According to HSE06@PBE, Zn2CdSSe2 [Cm, No. 8] (uniaxial strain ∥ [100]: +1%) has a computed E_gap of 1.83 eV.